Simulation summary

compound, space group, system, theory, remark, E_f [eV]
Hf3Cu6Ga5, C2/m, "neutral point defect V_{Hf} (17-fold site), relative to the pure elements, supercell of 28 atoms", r2SCAN+SOC, doubtful: it includes the strain energy of another functional's geometry, 3.0
ZrIrIn5, P4/mmm, "neutral In vacancy (11-fold site), 28-atom cell, from the pure elements", r²SCAN, -, 0.7
MgZr9In2, P4/mmm, "neutral In vacancy, 24-atom cell, from the pure elements", SOGGA11, doubtful: it includes the strain energy of another functional's geometry, 3.2
Pd2Ni, I4/mmm, "neutral Pd vacancy, 27-atom cell, Pd-rich", GGA-PBEsol, -, 1.7
HfTa5C6, P-3m1, "neutral C vacancy (site 2 of 3), 48-atom cell, from the pure elements", r²SCAN, doubtful, 0.7
cubic Laves phase ScCo2, -, "neutral point defect Sc_{Co}, Sc-rich environment, 24 atoms per supercell", r²SCAN, -, 1.0
Nb14ZnSn, P4/mmm, "neutral point defect V_{Nb} (site 1 of 5), relative to the pure elements, supercell of 32 atoms", r²SCAN, -, 2.0
GeSi3C, R-3m, "neutral point defect Ge_{Si} (site 1 of 3), relative to the pure elements, supercell of 40 atoms", HSE, doubtful: it includes the strain energy of another functional's geometry, 0.2